Simulation summary

TiAl (titanium aluminide) (P4/mmm) (L10 structure, in tension along [001], other stresses relaxed) was studied in r2SCAN, where its length of the most stretched Ti–Al bond at 0% tensile strain equals 2.842 Å, its length of the most stretched Ti–Al bond at 1% tensile strain equals 2.852 Å, its length of the most stretched Ti–Al bond at 2.5% tensile strain equals 2.868 Å, its length of the most stretched Ti–Al bond at 5% tensile strain equals 2.896 Å, its length of the most stretched Ti–Al bond at 7.5% tensile strain equals 2.924 Å and its length of the most stretched Ti–Al bond at 10% tensile strain equals 2.954 Å.